Simulation summary

r2SCAN predicts that ScCoGe3 (Cmmm) has an unscreened intraband plasma energy of 3.76 eV, a minimum unscreened ħω_p over polarizations of 2.70 eV, a ħω of the lowest plasmon of 17.27 eV, a solar absorptance of an opaque sample of 50 %, a VLT (10 nm film) of 21 % and a width of the photon-energy range with hyperbolic dispersion of 0.00 eV.

r2SCAN predicts that Sc3Zr2Sb3 (P6_3/mcm) has an unscreened intraband plasma energy of 3.04 eV, a minimum unscreened ħω_p over polarizations of 2.57 eV, a ħω of the lowest plasmon of 16.32 eV, a solar absorptance of an opaque sample of 50 %, a VLT (10 nm film) of 35 % and a width of the photon-energy range with hyperbolic dispersion of 0.00 eV.

r2SCAN gives Pt2Cu3Ga (C2/c) an unscreened intraband plasma energy of 5.73 eV, a minimum unscreened ħω_p over polarizations of 4.73 eV, a ħω of the lowest plasmon of 14.18 eV, a plasmonic figure of merit −ε′/ε″ at 633 nm of 0.35, a solar absorptance of an opaque sample of 37 % and a VLT (10 nm film) of 27 %.

r2SCAN predicts that Y2PdGa6 (Fm-3m) has an unscreened intraband plasma energy of 4.28 eV, a ħω of the lowest plasmon of 14.31 eV, a solar absorptance of an opaque sample of 41 %, a VLT (10 nm film) of 16 % and a mean imaginary part of the interband dielectric function from 800 to 2500 nm of 31.

r2SCAN gives Ca8N (Fm-3m) an unscreened intraband plasma energy of 2.66 eV, a ħω of the lowest plasmon of 8.87 eV, a plasmonic figure of merit −ε′/ε″ at 633 nm of 1.3, a solar absorptance of an opaque sample of 37 %, a VLT (10 nm film) of 66 % and a mean imaginary part of the interband dielectric function from 800 to 2500 nm of 28.

r2SCAN predicts that GdFe4B (P6/mmm) has an unscreened intraband plasma energy of 3.23 eV, a minimum unscreened ħω_p over polarizations of 2.51 eV, a ħω of the lowest plasmon of 15.90 eV, a plasmonic figure of merit −ε′/ε″ at 633 nm of 0.00, a solar absorptance of an opaque sample of 42 % and a VLT (10 nm film) of 21 %.

r2SCAN+rVV10 predicts that TiNb2S6 (C2/m) has an unscreened intraband plasma energy of 3.66 eV, a minimum unscreened ħω_p over polarizations of 1.47 eV, a ħω of the lowest plasmon of 8.35 eV, a solar absorptance of an opaque sample of 60 %, a VLT (10 nm film) of 52 % and a width of the photon-energy range with hyperbolic dispersion of 0.27 eV.

r2SCAN gives NbGa (Cmcm) an unscreened intraband plasma energy of 3.12 eV, a minimum unscreened ħω_p over polarizations of 2.71 eV, a ħω of the lowest plasmon of 18.25 eV, a solar absorptance of an opaque sample of 45 %, a VLT (10 nm film) of 25 % and a width of the photon-energy range with hyperbolic dispersion of 0.00 eV.

r2SCAN predicts that MgPtAg (C2/m) has an unscreened intraband plasma energy of 6.77 eV, a minimum unscreened ħω_p over polarizations of 6.62 eV, a plasmonic figure of merit −ε′/ε″ at 633 nm of 0.68, a solar absorptance of an opaque sample of 30 %, a VLT (10 nm film) of 31 % and a width of the photon-energy range with hyperbolic dispersion of 0.00 eV.

r2SCAN gives Zr3Cu4Si2 (P-62m) an unscreened intraband plasma energy of 2.12 eV, a minimum unscreened ħω_p over polarizations of 2.01 eV, a ħω of the lowest plasmon of 16.36 eV, a solar absorptance of an opaque sample of 47 %, a VLT (10 nm film) of 19 % and a width of the photon-energy range with hyperbolic dispersion of 0.00 eV.

r2SCAN predicts that Zr2Cu3Zn (P6_3/mmc) has an unscreened intraband plasma energy of 3.61 eV, a ħω of the lowest plasmon of 15.05 eV, a plasmonic figure of merit −ε′/ε″ at 633 nm of 0.35, a solar absorptance of an opaque sample of 37 %, a VLT (10 nm film) of 24 % and a width of the photon-energy range with hyperbolic dispersion of 0.00 eV.

r2SCAN predicts that Sc3TiPt4 (I4/mmm) has an unscreened intraband plasma energy of 5.44 eV, a minimum unscreened ħω_p over polarizations of 5.04 eV, a ħω of the lowest plasmon of 12.27 eV, a plasmonic figure of merit −ε′/ε″ at 633 nm of 1.1, a solar absorptance of an opaque sample of 36 % and a VLT (10 nm film) of 57 %.

r2SCAN predicts that MgZr5Ru6 (Immm) has an unscreened intraband plasma energy of 4.77 eV, a minimum unscreened ħω_p over polarizations of 4.57 eV, a ħω of the lowest plasmon of 12.75 eV, a solar absorptance of an opaque sample of 46 %, a VLT (10 nm film) of 23 % and a width of the photon-energy range with hyperbolic dispersion of 0.00 eV.

r2SCAN gives La8Au2Si (C2/m) an unscreened intraband plasma energy of 2.39 eV, a minimum unscreened ħω_p over polarizations of 2.20 eV, a ħω of the lowest plasmon of 11.55 eV, a plasmonic figure of merit −ε′/ε″ at 633 nm of 0.43, a solar absorptance of an opaque sample of 34 % and a VLT (10 nm film) of 22 %.

r2SCAN predicts that Sc5PtCu4 (P4/mmm) has an unscreened intraband plasma energy of 5.06 eV, a minimum unscreened ħω_p over polarizations of 4.02 eV, a ħω of the lowest plasmon of 12.87 eV, a plasmonic figure of merit −ε′/ε″ at 633 nm of 0.60, a solar absorptance of an opaque sample of 39 % and a VLT (10 nm film) of 55 %.

r2SCAN predicts that V2W (P-3m1) has an unscreened intraband plasma energy of 6.18 eV, a ħω of the lowest plasmon of 10.96 eV, a solar absorptance of an opaque sample of 36 %, a VLT (10 nm film) of 18 %, a width of the photon-energy range with hyperbolic dispersion of 0.00 eV and a mean imaginary part of the interband dielectric function from 800 to 2500 nm of 37.

r2SCAN gives Mg4Pd5Pt4 (I4/m) an unscreened intraband plasma energy of 3.48 eV, a minimum unscreened ħω_p over polarizations of 3.35 eV, a plasmonic figure of merit −ε′/ε″ at 633 nm of 0.42, a solar absorptance of an opaque sample of 35 %, a VLT (10 nm film) of 23 % and a width of the photon-energy range with hyperbolic dispersion of 0.00 eV.

r2SCAN predicts that CrCo5Ga4 (P4/mmm) has an unscreened intraband plasma energy of 3.30 eV, a minimum unscreened ħω_p over polarizations of 2.48 eV, a ħω of the lowest plasmon of 18.04 eV, a solar absorptance of an opaque sample of 47 %, a VLT (10 nm film) of 25 % and a width of the photon-energy range with hyperbolic dispersion of 0.00 eV.

r2SCAN predicts that Ta4FeNi (I422) has an unscreened intraband plasma energy of 3.28 eV, a ħω of the lowest plasmon of 20.72 eV, a solar absorptance of an opaque sample of 37 %, a VLT (10 nm film) of 16 %, a width of the photon-energy range with hyperbolic dispersion of 0.00 eV and a mean imaginary part of the interband dielectric function from 800 to 2500 nm of 55.

r2SCAN gives Sc3Ag (Immm) an unscreened intraband plasma energy of 3.09 eV, a minimum unscreened ħω_p over polarizations of 2.50 eV, a ħω of the lowest plasmon of 12.13 eV, a plasmonic figure of merit −ε′/ε″ at 633 nm of 0.10, a solar absorptance of an opaque sample of 43 % and a VLT (10 nm film) of 33 %.

r2SCAN gives Mg2AgAl3 (R-3m) an unscreened intraband plasma energy of 7.03 eV, a minimum unscreened ħω_p over polarizations of 5.50 eV, a ħω of the lowest plasmon of 13.33 eV, a plasmonic figure of merit −ε′/ε″ at 633 nm of 0.91, a solar absorptance of an opaque sample of 20 % and a VLT (10 nm film) of 15 %.

r2SCAN gives La2Pd2SiAs (P-6m2) an unscreened intraband plasma energy of 3.11 eV, a minimum unscreened ħω_p over polarizations of 0.98 eV, a ħω of the lowest plasmon of 13.31 eV, a plasmonic figure of merit −ε′/ε″ at 633 nm of 0.05, a solar absorptance of an opaque sample of 51 % and a VLT (10 nm film) of 46 %.

r2SCAN gives Y5Ni3 (P63/mcm) an unscreened intraband plasma energy of 2.50 eV, a minimum unscreened ħω_p over polarizations of 2.10 eV, a ħω of the lowest plasmon of 11.91 eV, a plasmonic figure of merit −ε′/ε″ at 633 nm of 0.08, a solar absorptance of an opaque sample of 39 % and a VLT (10 nm film) of 25 %.

r2SCAN gives HfTaGa (Fmmm) an unscreened intraband plasma energy of 3.18 eV, a minimum unscreened ħω_p over polarizations of 2.72 eV, a ħω of the lowest plasmon of 18.58 eV, a solar absorptance of an opaque sample of 46 %, a VLT (10 nm film) of 25 % and a width of the photon-energy range with hyperbolic dispersion of 0.00 eV.

r2SCAN predicts that Mg2Au3 (Fdd2) has an unscreened intraband plasma energy of 5.67 eV, a minimum unscreened ħω_p over polarizations of 5.51 eV, a plasmonic figure of merit −ε′/ε″ at 633 nm of 0.74, a solar absorptance of an opaque sample of 27 %, a VLT (10 nm film) of 21 % and a width of the photon-energy range with hyperbolic dispersion of 0.00 eV.

r2SCAN gives Mg3Cu2Ga3 (Cmcm) an unscreened intraband plasma energy of 5.51 eV, a minimum unscreened ħω_p over polarizations of 4.86 eV, a ħω of the lowest plasmon of 13.54 eV, a plasmonic figure of merit −ε′/ε″ at 633 nm of 0.73, a solar absorptance of an opaque sample of 26 % and a VLT (10 nm film) of 20 %.

r2SCAN gives Y2MgNi2 (Cmmm) an unscreened intraband plasma energy of 3.98 eV, a minimum unscreened ħω_p over polarizations of 3.46 eV, a ħω of the lowest plasmon of 11.78 eV, a plasmonic figure of merit −ε′/ε″ at 633 nm of 0.32, a solar absorptance of an opaque sample of 39 % and a VLT (10 nm film) of 29 %.

r2SCAN predicts that Ag5ZnAl6 (C2/m) has an unscreened intraband plasma energy of 7.31 eV, a minimum unscreened ħω_p over polarizations of 6.26 eV, a ħω of the lowest plasmon of 13.10 eV, a plasmonic figure of merit −ε′/ε″ at 633 nm of 0.94, a solar absorptance of an opaque sample of 21 % and a VLT (10 nm film) of 20 %.

r2SCAN predicts that Mo3Ru2N (P4_132) has an unscreened intraband plasma energy of 2.26 eV, a ħω of the lowest plasmon of 11.89 eV, a plasmonic figure of merit −ε′/ε″ at 633 nm of 0.10, a solar absorptance of an opaque sample of 31 %, a VLT (10 nm film) of 10 % and a mean imaginary part of the interband dielectric function from 800 to 2500 nm of 83.

r2SCAN predicts that La2Mg3Pd2Al (Cm) has an unscreened intraband plasma energy of 2.87 eV, a minimum unscreened ħω_p over polarizations of 2.23 eV, a ħω of the lowest plasmon of 11.39 eV, a plasmonic figure of merit −ε′/ε″ at 633 nm of 0.24, a solar absorptance of an opaque sample of 39 % and a VLT (10 nm film) of 23 %.

r2SCAN gives Sr2MgPt3Si4 (P-4m2) an unscreened intraband plasma energy of 4.81 eV, a minimum unscreened ħω_p over polarizations of 3.58 eV, a ħω of the lowest plasmon of 15.66 eV, a plasmonic figure of merit −ε′/ε″ at 633 nm of 0.68, a solar absorptance of an opaque sample of 39 % and a VLT (10 nm film) of 41 %.

r2SCAN predicts that Yb5Ag3 (I4/mcm) has an unscreened intraband plasma energy of 2.29 eV, a minimum unscreened ħω_p over polarizations of 2.09 eV, a ħω of the lowest plasmon of 4.66 eV, a width of the transparency window above the plasmon of 0.00 eV, a plasmonic figure of merit −ε′/ε″ at 633 nm of 0.75 and a solar absorptance of an opaque sample of 31 %.